DFT results

At the DFT-PBEsol level, gold substituting for palladium in SrPdIn4 [P2_1/m, No. 11] (1 in 4) (remark: doubtful) shows a substitution energy of 0.38 eV.
At the DFT-PBEsol level, a (1 1 0)-oriented surface of AuSn [P4/mmm, No. 123] (19.5 Å film) shows a surface formation energy of 0.53 J/m².
At the EV93 level, neutral helium in an interstitial position in FeTeSe [P2/m, No. 10] (24-atom cell) shows a calculated HOMO-LUMO energy gap ΔEHL of 0.000 eV.
According to BEEF-vdW, a neutral zinc-on-platinum antisite defect in BaPtZn [P6_3/mmc, No. 194] (36-atom cell, from the pure elements) (remark: doubtful: it includes the strain energy of another functional's geometry) has a ΔEf of 1.63 eV.
According to DFT-HSE06, a (1 1 0)-oriented surface of Zr2NbPd [P4/mmm, No. 123] (4.7 Å film) (remark: doubtful: it includes the strain energy of another functional's geometry) has a surface formation energy of 1.73 J/m².
According to rev-vdW-DF2, a (11-20)-oriented surface of Sc2SbSe [P-6m2, No. 187] (9.8 Å film) (remark: doubtful: it includes the strain energy of another functional's geometry) has a surface formation energy of 1.08 J/m².
At the DFT (LDA) level, a (0 0 1)-oriented surface of tetragonal YNbO4 (13.6 Å film) shows an E_vac − E_CBM of 3.78 eV.
At the BEEF-vdW level, TaNb4Si3 [I4/mcm] shows a near-Fermi-level density of states (DOS, window half-width ≈ 0.4 eV) of 0.563 states/eV per atom.
At the MACE-MPA-0 (machine-learned potential) level, a (1 0 0)-oriented surface of TiSiC2 [P-4m2, No. 115] (7.9 Å film) shows a surface formation energy of 1.81 J/m².
At the DFT-PBEsol level, Ga substituting for Si in CuInSiO4 [Imma] (1 in 6) shows a substitution energy of 2.55 eV.
According to TASK, palladium substituting for boron in c-BN (1 in 27) has a M_tot per cell of 3 μ_B and a maximum local spin moment of 1.262 μ_B.
According to GAM, indium substituting for aluminum (next to 9 Al and 3 Cu) in Ti4CuAl3 [P3m1, No. 156] (1 in 12) has a near-Fermi-level density of states (DOS, window half-width ≈ 0.4 eV) of 0.914 states/eV per atom.
At the DFT-PBEsol level, lead substituting for aluminum (next to 6 Al, 4 Co and 4 Cu) in CoNi2Cu2Al5 [P4mm, No. 99] (1 in 20) shows a substitution energy of 3.02 eV.
At the DFT-PBEsol level, a (0001)-oriented surface of HfPd3 [R-3m, No. 166] (11.5 Å film) shows a near-Fermi-level density of states (DOS, window half-width ≈ 0.2 eV) of 0.249 states/eV per atom.
At the DFT-r2SCAN level, a neutral Al vacancy (next to 6 Al and 6 Ti) in Ti3Mo2Al2C3 [R3m] (40-atom cell, from the pure elements) shows a ΔEf of 3.18 eV.
According to DFT-r2SCAN, a two-dimensional (2D) nanosheet of NbSn3S8 [C2/m, No. 12] (1 layer) has a near-Fermi-level density of states (DOS, window half-width ≈ 0.2 eV) of 0.164 states/eV per atom.
At the DFT-r2SCAN level, a neutral titanium-on-silicon antisite defect (next to 1 Ni, 3 Si and 3 Ti) in Ti2CoNi2Si10 [R-3m, No. 166] (45-atom cell) shows a near-Fermi-level density of states (DOS, window half-width ≈ 0.4 eV) of 0.313 states/eV per atom, a spin polarization ratio near the Fermi energy of -4.44 %, a M_tot per cell of 3.21 μ_B and a maximum local spin moment of 1.378 μ_B.
At the rev-vdW-DF2 level, a (11-20)-oriented surface of SrHSBr [P6_3mc, No. 186] (4.7 Å film) shows an ionization energy of 6.44 eV.
According to DFT-r2SCAN, Fr5RbH2Cl4 [P3m1, No. 156] (far pair) has a pair association energy (negative favors association) of 0.032 eV.
According to DFT-r2SCAN, a neutral indium monovacancy (site 5 of 6) in ordered InP0.5Sb0.5 [P3m1, No. 156] (36-atom cell) has an average outward movement of the atoms coordinating the defect site of -0.489 Å and a largest atomic shift in the host crystal of 0.518 Å.
According to vdW-DF, a (1 1 0)-oriented surface of BaAu2 [I4_1/amd, No. 141] (7.8 Å film) has an electron work function of 2.31 eV.
At the DFT-r2SCAN level, HfZr2Pt3Al3 [Amm2] (remark: doubtful: the cells may differ in a second way, such as a distortion that only some of them made, so their differences needn't come from the stated change) shows a near-Fermi-level density of states (DOS, window half-width ≈ 0.4 eV) of 0.572 states/eV per atom.
At the HISS level, Mg3Gd2Ni2 [Cmmm, No. 65] shows a near-Fermi-level density of states (DOS, window half-width ≈ 0.2 eV) of 0.429 states/eV per atom, a spin polarization ratio near the Fermi energy of 7.58 % and a maximum local spin moment of 7.159 μ_B.
According to r2SCAN-L, chlorine substituting for selenium in CaYSe2 [R-3m, No. 166] (1 in 14) has a near-Fermi-level density of states (DOS, window half-width ≈ 0.4 eV) of 0.393 states/eV per atom.